cubic Zn₄P₆ON₁₂ in I4̄3m / DFT (r2SCAN) (remark: signs depend on the cell's orientation) / piezoelectric tensor component e14: 0.09 C m⁻²
Mg3HgSe4 in Pmn21 / r2SCAN+rVV10 and r2SCAN (remark: signs depend on the cell's orientation) / piezoelectric tensor component e15: -0.19 C m⁻² / piezoelectric tensor component e24: -0.19 C m⁻² / piezoelectric tensor component e31: -0.21 C m⁻² / piezoelectric tensor component e32: -0.21 C m⁻² / piezoelectric tensor component e33: 0.37 C m⁻²
triclinic TeSe in P1 / r2SCAN+rVV10 and r2SCAN (remark: signs depend on the cell's orientation) / piezoelectric tensor component e11: -1.54 C m⁻² / piezoelectric tensor component e12: 0.54 C m⁻² / piezoelectric tensor component e13: -0.31 C m⁻² / piezoelectric tensor component e14: -0.32 C m⁻² / piezoelectric tensor component e15: 0.07 C m⁻² / piezoelectric tensor component e16: 0.11 C m⁻²
quartz-type BAsO4 in P3121 / DFT (r2SCAN) (remark: signs depend on the cell's orientation) / piezoelectric tensor component e11: 0.19 C m⁻² / piezoelectric tensor component e14: 0.10 C m⁻²
tetragonal lithium aluminum ditelluride in I4̄2d / r2SCAN+rVV10 and r2SCAN (remark: signs depend on the cell's orientation) / piezoelectric tensor component e14: 0.05 C m⁻² / piezoelectric tensor component e36: 0.09 C m⁻²
Hf2ON2 in P1 / DFT (r2SCAN) (remark: signs depend on the cell's orientation) / piezoelectric tensor component e11: 0.23 C m⁻² / piezoelectric tensor component e12: -0.11 C m⁻² / piezoelectric tensor component e13: -0.01 C m⁻² / piezoelectric tensor component e14: 0.02 C m⁻² / piezoelectric tensor component e15: 0.01 C m⁻² / piezoelectric tensor component e16: 0.08 C m⁻²
tetragonal Be₂SnGeAs₄ in I4̄ / DFT (r2SCAN) (remark: signs depend on the cell's orientation) / piezoelectric tensor component e14: -0.10 C m⁻² / piezoelectric tensor component e15: -0.01 C m⁻² / piezoelectric tensor component e31: -0.01 C m⁻² / piezoelectric tensor component e36: -0.11 C m⁻²
rhombohedral ordered Mg₀.₅Cd₀.₅Se in R3m / r2SCAN+rVV10 and r2SCAN (remark: signs depend on the cell's orientation) / piezoelectric tensor component e15: 0.12 C m⁻² / piezoelectric tensor component e22: 0.19 C m⁻² / piezoelectric tensor component e31: 0.13 C m⁻² / piezoelectric tensor component e33: -0.29 C m⁻²
triclinic ZnNi₂AsO₆ in P1 / r2SCAN+U and HSE06 (remark: signs depend on the cell's orientation) / piezoelectric tensor component e11: 0.24 C m⁻² / piezoelectric tensor component e12: 0.04 C m⁻² / piezoelectric tensor component e13: -0.03 C m⁻² / piezoelectric tensor component e14: 0.00 C m⁻² / piezoelectric tensor component e15: -0.97 C m⁻² / piezoelectric tensor component e16: 0.50 C m⁻²
half-Heusler TiPtSn / DFT (r2SCAN) (remark: signs depend on the cell's orientation) / piezoelectric tensor component e14: -0.52 C m⁻²
BaSrPdO3 in Imm2 / DFT (r2SCAN) (remark: signs depend on the cell's orientation) / piezoelectric tensor component e15: 0.33 C m⁻² / piezoelectric tensor component e24: 0.11 C m⁻² / piezoelectric tensor component e31: -0.12 C m⁻² / piezoelectric tensor component e32: 0.09 C m⁻² / piezoelectric tensor component e33: -0.27 C m⁻²
orthorhombic Ag₂HgSiSe₂S₂ in Fmm2 / DFT (r2SCAN) (remark: signs depend on the cell's orientation) / piezoelectric tensor component e15: -0.51 C m⁻² / piezoelectric tensor component e24: 0.26 C m⁻² / piezoelectric tensor component e31: 0.10 C m⁻² / piezoelectric tensor component e32: 0.26 C m⁻² / piezoelectric tensor component e33: 0.04 C m⁻²
monoclinic EuSnF₇ in P2₁ / r2SCAN and HSE06 (remark: signs depend on the cell's orientation) / piezoelectric tensor component e14: -0.03 C m⁻² / piezoelectric tensor component e16: 0.15 C m⁻² / piezoelectric tensor component e21: 0.30 C m⁻² / piezoelectric tensor component e22: 0.30 C m⁻² / piezoelectric tensor component e23: 0.10 C m⁻² / piezoelectric tensor component e25: -0.01 C m⁻²
half-Heusler TiIrAs / DFT (r2SCAN) (remark: signs depend on the cell's orientation) / piezoelectric tensor component e14: -0.41 C m⁻²
monoclinic AuBrF₆ in P2₁ / r2SCAN+rVV10 and r2SCAN (remark: signs depend on the cell's orientation) / piezoelectric tensor component e14: -0.04 C m⁻² / piezoelectric tensor component e16: 0.11 C m⁻² / piezoelectric tensor component e21: 0.05 C m⁻² / piezoelectric tensor component e22: -0.05 C m⁻² / piezoelectric tensor component e23: 0.01 C m⁻² / piezoelectric tensor component e25: -0.04 C m⁻²
triclinic S₄I₂O₁₅ in P1 / r2SCAN+rVV10 and r2SCAN (remark: signs depend on the cell's orientation) / piezoelectric tensor component e11: -0.07 C m⁻² / piezoelectric tensor component e12: -0.14 C m⁻² / piezoelectric tensor component e13: -0.03 C m⁻² / piezoelectric tensor component e14: -0.07 C m⁻² / piezoelectric tensor component e15: 0.03 C m⁻² / piezoelectric tensor component e16: 0.10 C m⁻²